According to r2SCAN+rVV10, PbICl (lead chloride iodide) (P4/nmm) has a formation energy of -1.09 eV per atom.
According to DFT-r2SCAN, K2Ca(CO3)2 (R-3m) has a formation energy of -2.17 eV per atom.
According to DFT-r2SCAN, LiOsB (Pnma) (spin-restricted) has a formation energy of -0.09 eV per atom.
At the r2SCAN+rVV10 level, ScHfBr4F2 (P-1) shows a formation energy of -2.50 eV per atom.